Computed values

Within DFT-r2SCAN, a disordered solid solution of Bi1.5Gd0.5Sn2O7 (Fd-3m) (remark: The cell didn't keep the structure that is given, since the atoms of one kind of site moved 0.29 Å together, so its values are those of a distorted form) is found to have a formation energy of -1.9 eV/atom.
GeSb (P-3m1) was studied in r²SCAN+rVV10, where its formation energy equals 0.1 eV/atom.
DyRhBi (P-62m) was studied in DFT-r2SCAN, where its formation energy equals -0.8 eV/atom.
Within DFT-r2SCAN, a random alloy of GaP0.893As0.107 (P63mc) is found to have a formation energy of -0.5 eV/atom.
HgCdSeS (R3m) was studied in r²SCAN+rVV10, where its formation energy equals -0.5 eV/atom.
TiSn7O16 (Immm) was studied in DFT-r2SCAN, where its formation energy equals -2.0 eV/atom.
BaCu2O3 (Cmmm) was studied in DFT-r2SCAN, where its formation energy equals -1.5 eV/atom.
Within r²SCAN+rVV10, C6H6Cl2KNO3S (P21/c) is found to have a formation energy of -0.5 eV/atom.